First-principles data

| Crystal | Symmetry | System | Method | Remark | Result | experiment |
|---|---|---|---|---|---|---|
| Sr2Bi2O2Se3 | C2/m, No. 12 | (001) biaxial strain, ε = +3% | r2SCAN0 | - | calculated bandgap energy 2.48 eV | - |
| MgTiF6 | Fm-3m | - | r2SCAN | - | E_form -3.78 eV/atom | - |
| Cs3RbK2As2 | P3m1, No. 156 | keeping the Cs3RbK2Sb2 lattice | HSE06 | - | calculated bandgap energy 0.34 eV | - |
| LuIn3 | Pm-3m | - | r2SCAN | - | Poisson's ratio (Hill) 0.300; polycrystalline longitudinal elastic wave velocity v_l 3.314 km s⁻¹; transverse sound velocity v_t of the polycrystalline aggregate 1.770 km s⁻¹; θ_D^el 204.8 K | Debye temperature 151 K (single crystal, Grüneisen-Bloch fit to resistivity) |
| PdNi3B2 | Fmm2 | -1% uniaxial strain along [100] | r2SCAN | - | lattice parameter a 4.347 angstrom; lattice parameter b 7.225 angstrom; unit-cell parameter c 7.151 angstrom; calculated density 8.994 g cm⁻³; mean nearest-neighbour distance 2.143 angstrom; d_min(Ni–first shell) 2.121 angstrom | - |
| Cu2ZnSnSTe3 | Cm, No. 8 | - | HSE06 | doubtful: it includes the strain energy of another functional's geometry | E_form -0.38 eV/atom | - |
| HgPbSeTe | R3m, No. 160 | - | PBEsol | without LO-TO splitting | highest optical phonon frequency at Γ 144 1/cm | - |
| Ca6SnSiO2 | P4/mmm | - | B1WC | - | calculated bandgap energy 0.55 eV | - |
| rock-salt germanium monotelluride | - | - | HSE06 | - | calculated bandgap energy 0.39 eV | GeTe (R3m): optical gap 0.8 eV (crystalline, approximate absorption edge, probably Burstein-shifted above the true gap) |
| KLa2NbO6 | R3, No. 146 | - | r2SCAN | - | calculated density 5.194 g cm⁻³; mean nearest-neighbour distance 2.132 angstrom; lattice parameter a 6.020 angstrom; unit-cell parameter c 15.46 angstrom; average La-site bond length (6 nearest neighbors) 2.439 angstrom | - |
| Mo2WRu4Co | C2/m, No. 12 | - | r2SCAN | - | d_min(Ru–first shell) 2.687 angstrom; first-shell Ru bond distance (max.) 2.720 angstrom | - |
| WGaI6 | F-43m, No. 216 | - | PET-MAD-S 1.6 (machine-learned potential) | without LO-TO splitting | highest optical phonon frequency at Γ 172 1/cm | - |
| Co2Pt3Ni3 | Cm, No. 8 | - | PET-OMat-S (machine-learned potential) | without LO-TO splitting | highest optical phonon frequency at Γ 281 1/cm | - |
| ZrGeO4 (zirconium orthogermanate) | Cm, No. 8 | - | GW (G₀W₀@PBEsol) | - | calculated bandgap energy 4.95 eV | - |
| WC (tungsten monocarbide) | P4/nmm, No. 129 | - | rVV10 | - | E_form 0.29 eV/atom | WC (hexagonal, P-6m2): formation enthalpy -9.1 kcal/mol, or -0.197 eV/atom |
| Mn3Pd | Imm2 | - | WC | - | D(E) averaged from about 0.2 eV below to about 0.2 eV above E_F 1.349 states/eV per atom; avg. Fermi velocity v_F 2.506 10⁵ m/s | - |